When tetragonal PdMoHf2(110) surface (#123) (film thickness 9.3 Å) is calculated with LDA (remark: doubtful: it includes the strain energy of another functional's geometry), the surface energy is 2.33 J m⁻².

When the (001) surface of ScNb2O6 (P21/c) (8.5 Å film) is calculated with r2SCAN, the mean nearest-neighbour distance is 1.926 Å, the height difference between the highest and lowest nuclei in the film is 8.060 Å and the closest atom–atom distance is 1.809 Å.

When monoclinic AlWO4 (#12) is calculated with DD-RSH-CAM, the computed largest E_g near the Fermi energy is 3.042 eV and the computed highest occupied to lowest unoccupied eigenvalue gap is 3.042 eV.

When monoclinic ReMo2S5Te (#8) is calculated with HSE06+D3(BJ), the density of states within about 0.4 eV of the Fermi energy is 0.229 states/eV per atom.

When a neutral S vacancy (site 1 of 7) in W3VS7Se (Pm) (24-atom cell, from the pure elements) is calculated with HSE06+D3(BJ) (remark: doubtful: it includes the strain energy of another functional's geometry), the energy of formation is 3.57 eV.

We ran PBEsol on Pb substituting for Sn in Ba3TiSn2O9 (P-3m1) (1 in 4) and found that its computed largest E_g near the Fermi energy is 1.790 eV and its computed highest occupied to lowest unoccupied eigenvalue gap is 1.790 eV.

We ran r2SCAN on layered perovskite distrontium ruthenate(001) surface (#139) (film thickness 12.7 Å) and found that its electron work function is 2.54 eV.

When a 2D form of trigonal GeBiTe3 (#162) (4-layer) is calculated with LDA, the CBM depth below vacuum is 4.75 eV.

We ran PBEsol on the neutral Te vacancy (8-fold site) in monoclinic AlNi6Te2 (#8) (cell size N_atoms = 36) and found that its density of states within about 0.4 eV of the Fermi energy is 0.883 states/eV per atom.

When tetragonal CuYP(110) surface (#109) (film thickness 5.5 Å) is calculated with mTASK, the CBM depth below vacuum is 2.40 eV.

We ran r2SCAN+SOC on tetragonal Sn2AuPdSr(100) surface (#129) (film thickness 9.3 Å) and found that its density of states within about 0.2 eV of the Fermi energy is 0.524 states/eV per atom.

When neutral Pd on the Al site in rhombohedral AlGa3Ni3Pd (#146) (cell size N_atoms = 32) is calculated with r2SCAN, the density of states within about 0.4 eV of the Fermi energy is 0.436 states/eV per atom.